First-principles data

Task: estimate the harmonic transition-state theory on r²SCAN+rVV10//rev-vdW-DF2 result for the reaction CCCHCCHCC* → CCHCCHCC* + C* on Ru(10-15) (remark: the same calculation in rev-vdW-DF2 missed its lab check on barriers; the barrier may be too low, as DFT didn't follow the whole path).
Answer: lg(k<sub>fwd</sub>/s⁻¹) at 200 °C 0.1, lg(k<sub>fwd</sub>/s⁻¹) at 300 °C 2.3, lg(k<sub>fwd</sub>/s⁻¹) at 400 °C 3.8 and log10 of the reverse rate coefficient in s⁻¹ per surface site at 300 °C, for unit coverages of the reacting species -0.7

Q: What does transition-state theory on r²SCAN+rVV10 give for the reaction SiMe3(NMe2) → C5H14NSi* + H* (by C-H scission; SiMe3(NMe2) = (dimethylamino)trimethylsilane) on bare WC(0001), ending in W (at a gas pressure of 10 Pa, in a 0.88 nm² simulation cell) (remark: this method missed its lab check on sticking probabilities; a lower, reacted state exists)?
A: The Arrhenius parameter E<sub>a</sub> for the rate constant from the adsorbed state at 250 °C is 0.21 eV, the log10 of the frequency factor for reaction of the adsorbed molecule in s⁻¹ at 250 °C is 11.9, the common logarithm of the forward reaction rate coefficient (per second, from the adsorbed state) at 250 °C is 9.9, the log10 of the backward rate constant (s⁻¹) at 250 °C is -6.6 and the log10 γ (γ = reaction probability per collision) at 250 °C is 0.0.

Task: estimate the r²SCAN+rVV10 result for sphalerite-type AlN with Mg and Sn occupying 12.5% and 12.5% of the cation sublattice, respectively (no applied stress, one SQS realization with cell contents Al<sub>36</sub>Mg<sub>6</sub>Sn<sub>6</sub>N<sub>48</sub>) (remark: not checked against measurements).
Answer: E − E<sub>wz</sub> 17.8 meV per formula unit

Task: estimate the LAK on r²SCAN geometries result for a Ga atom (bonded to 4 O at 1.83 to 1.89 Å) (the 2nd highest in coupling of 3 such) in amorphous mixed oxide of indium, gallium and zinc in the atomic proportions 2:1:1 (pristine, quenched model 6) (remark: such values missed their lab check; a learned potential made the glass).
Answer: NQCC C_Q for Ga-71 15.8 MHz

Q: What does r²SCAN molecular dynamics give for the recoil ejection of Br from the surface of initially bare Si(100), with buckled dimers (p(2×2)), then modified (added HBr: 1.7 per nm²) (kick along the outward normal to the Br atom, which has 1 Br-Si bond to the surface and is outermost, 1.18 nm² cell at 0 K, one trajectory after a recoil of 5.03 eV)?
A: The upward displacement of the Br atom at 16.19 fs is 0.54 Å, the upward displacement of the Br atom at 31.59 fs is 1.00 Å, the upward displacement of the Br atom at 51.39 fs is 1.50 Å, the upward displacement of the Br atom at 77.79 fs is 2.03 Å, the upward displacement of the Br atom at 106.39 fs is 2.50 Å and the upward displacement of the Br atom at 141.59 fs is 3.00 Å.

Q: What does LAK on r²SCAN geometries give for an O atom (bonded to 2 Ga and 2 Zn; 3.45 Å from the defect) at interstitial H (charge +1; as a hydroxyl; nearest metals In at 2.5 Å, Zn at 2.5 Å, Zn at 2.7 Å, Zn at 2.7 Å and In at 2.7 Å) in amorphous InGaZnO4 (cooled at 270 K/ps) (remark: such values missed their lab check; a learned potential made the glass)?
A: The C_Q(¹⁷O) is 2.49 MHz.

Q: What does r²SCAN on r²SCAN+rVV10 geometries give for an unsupported 8-cation-layer (101) slab cleaved from ferroelectric o-ZrO<sub>2</sub> (Pca21) (polar c axis, 37 Å² surface cell with 2 H<sub>2</sub>O adsorbed per face and 1 H⁺ moved from the P+ face to the P− face) (remark: not checked against measurements)?
A: The surface formation energy (mean of both faces, relative to the crystal and free H2O at 0 K) is 0.2 J m⁻², the E<sub>rel</sub> w.r.t. monoclinic P21/c bulk and H<sub>2</sub>O(g) at 0 K is 112.2 meV per cation, the E<sub>rel</sub> of the parent crystal (reference: bulk monoclinic P21/c) is 50.0 meV per cation and the total adsorption energy E<sub>ads</sub> of H<sub>2</sub>O per cell, referenced to the clean film (negative = exothermic) is -7.804 eV.

Task: estimate the rev-vdW-DF2 result for CH3C(CH)NCHCH adsorbed on Ni/Si-terminated NiSi(010) (axes b < a < c).
Answer: q<sub>Bader</sub>(ads) -2.07 e, work function change upon adsorption at one adsorbate per 1.16 nm² -0.72 eV and wavenumber of the stiffest harmonic adsorbate mode 3062 cm^-1